## Fe3Ni [Pm-3n, cubic]
PBEsol+SOC results
density of states within about 0.2 eV of the Fermi level: 1.179 states/eV per atom
largest spin moment on one atom: 2.487 μB
largest orbital moment on one atom, in size: 0.057 μB

## NbZnCd2In3 [C2/m]
GGA-PBEsol results
density of states within about 0.2 eV of the Fermi level: 0.262 states/eV per atom

## MoMnIrGe [F-43m, cubic], uniaxial strain ∥ [001]: +2%, transverse dimensions constant
LDA results
density of states within about 0.2 eV of the Fermi level: 0.360 states/eV per atom
mean Fermi velocity: 3.340 10⁵ m/s
spin polarisation near the Fermi level: 34.54 %
largest spin moment on one atom: 2.571 μB
magnetocrystalline anisotropy (positive for an easy axis): 0.036 meV/atom
magnetocrystalline anisotropy per volume (positive for an easy axis): 0.420 MJ/m³

## L21 Ni2CuSn, +1% [110] uniaxial strain
GGA-PBEsol results
density of states within about 0.2 eV of the Fermi level: 0.545 states/eV per atom
mean Fermi velocity: 6.135 10⁵ m/s
energy relative to the unstrained cell: 0.174 meV/atom
uniaxial stress, positive in tension: 0.261 GPa

## Ti5Co4Ag [P4/mmm]
GGA-PBEsol results
density of states within about 0.2 eV of the Fermi level: 1.173 states/eV per atom
largest spin moment on one atom: 0.595 μB

## AlCoSe3 [Cmc21]
r²SCAN results
density of states within about 0.2 eV of the Fermi level: 0.190 states/eV per atom

## HfZrIr6B [F-43m, cubic], +3% (001) biaxial strain, out-of-plane dimension fixed
AM05 results
density of states within about 0.2 eV of the Fermi level: 0.436 states/eV per atom

## Ir3Si4 [C2/m, monoclinic]
vdW-DF2 results
density of states within about 0.2 eV of the Fermi level: 0.383 states/eV per atom

## VN2S6 [R3, rhombohedral]
r2SCAN+D3(BJ) results
density of states within about 0.2 eV of the Fermi level: 0.393 states/eV per atom

## PuRu3B2 [P6/mmm]
r²SCAN results
density of states within about 0.2 eV of the Fermi level: 0.931 states/eV per atom
spin polarisation near the Fermi level: 59.18 %
largest spin moment on one atom: 4.764 μB

## Ti3HfCN3 [P4/mmm, tetragonal], uniaxial strain ∥ [110]: +4.5%, transverse dimensions constant
HSE results
density of states within about 0.2 eV of the Fermi level: 0.303 states/eV per atom
energy relative to the unstrained cell: 34.31 meV/atom
uniaxial stress, positive in tension: 22.95 GPa

## FeMn2Ni [P2/m]
AM05 results
remark: doubtful
density of states within about 0.2 eV of the Fermi level: 1.518 states/eV per atom
mean Fermi velocity: 2.309 10⁵ m/s
spin polarisation near the Fermi level: -3.47 %
largest spin moment on one atom: 1.685 μB